Calculated properties

When Va_Te⁰ (site 2 of 7) in HgZn₇SeTe₇ (space group No. 6) (32-atom cell, chemical potentials of the pure elements) is calculated with DFT (r2SCAN), the formation energy is 3.3 eV.

When Va_P⁰ in Ga₃AlPSb₃ (space group No. 25) (32-atom cell, chemical potentials of the pure elements) is calculated with DFT (LDA) (remark: doubtful: it includes the strain energy of another functional's geometry), the formation energy is 3.1 eV.

We ran hybrid DFT (HSE06) on Ir_Ru⁰ in TiRuIrSn (space group No. 119) (32-atom cell, chemical potentials of the pure elements) (remark: doubtful: it includes the strain energy of another functional's geometry) and found that its formation energy is -0.1 eV.

When a neutral Sb interstitial in Sb8Te3 (space group C2/m) (33-atom cell, Sb-rich) is calculated with rev-vdW-DF2 (remark: doubtful: it includes the strain energy of another functional's geometry), the formation energy is 2.7 eV.

When a neutral Co vacancy (next to 4 Co, 4 Cu and 4 Ru) in RuCo3Cu2 (space group Amm2) (36-atom cell, from the pure elements) is calculated with SevenNet-l3i5 (machine-learned potential), the formation energy is 0.9 eV.

We ran hybrid DFT (HSE06) on Va_At⁰ in a sheet of LaOAt (24-atom cell, chemical potentials of the pure elements) (remark: doubtful: it includes the strain energy of another functional's geometry) and found that its formation energy is 3.7 eV.

When Va_Te⁰ in Zr₇Te (space group No. 225) (32-atom supercell, Zr-rich conditions) is calculated with DFT (PBEsol), the formation energy is 3.2 eV.

We ran r2SCAN+rVV10+SOC on Zr_Ta⁰ in HfZrTa₂Ge₂ (space group No. 107) (30-atom cell, chemical potentials of the pure elements) (remark: doubtful: it includes the strain energy of another functional's geometry) and found that its formation energy is 0.1 eV.

We ran PET-OMAD-S (machine-learned potential) on Pt_Ru⁰ (site 2 of 4) in Ti₂Ru₄PtAl₃ (space group No. 160) (30-atom cell, chemical potentials of the pure elements) and found that its formation energy is -0.8 eV.

When Pd_Zn⁰ in WPd₆Zn (space group No. 123) (32-atom cell, chemical potentials of the pure elements) is calculated with BLYP (remark: doubtful: it includes the strain energy of another functional's geometry), the formation energy is 1.4 eV.

When As_Al⁰ (site 3 of 3) in InGa₃Al₃As₇ (space group No. 160) (42-atom cell, chemical potentials of the pure elements) is calculated with r2SCAN+D3(BJ) (remark: doubtful: it includes the strain energy of another functional's geometry), the formation energy is 2.6 eV.

When Gaᵢ⁰ in LiGaAs₂O₇ (space group No. 5) (33-atom cell, chemical potentials of the pure elements) is calculated with DFT (PBEsol), the formation energy is 1.4 eV.